- amorphous HfO2 surface with F at an areal density of 6.7 atoms/nm², Cl atom (in ClF; bonded to F) of reacted ClF3 (split into ClF2 (on Hf) and F (on Hf)), at a coverage of 0.84/nm²: PBEsol ΔSCF on r2SCAN+rVV10 geometries (remark: its lab check passed, but had no case like this; one small patch, and a learned potential made the glass; the surface is metastable, as it has a lower form; other products may be lower; less sure, as electrons probably drifted into a level that the hole pulls down) Cl 2p3/2 binding energy (referenced to the vacuum level of the adsorbate-free surface, calibrated to one measured line) 206.09 eV
- θ-TaN(0001), with a full layer of NH in the places of the next N, Cl atom (in ClMoO2; bonded to Mo; accepting 2 H bonds from N) of the adsorbed product of the step N-H* + MoO2Cl2 → N-MoO2Cl* + HCl, at a coverage of 1.12/nm²: PBEsol ΔSCF on r2SCAN+rVV10 geometries (remark: its lab check passed, but had no case like this; an idealized termination; the program warned about the relaxation's electronic state; the slab is probably too thin, so it may be 0.4 eV off; the product may have lower forms) Cl 2p3/2 binding energy (referenced to the Fermi level, calibrated to one measured line) 199.17 eV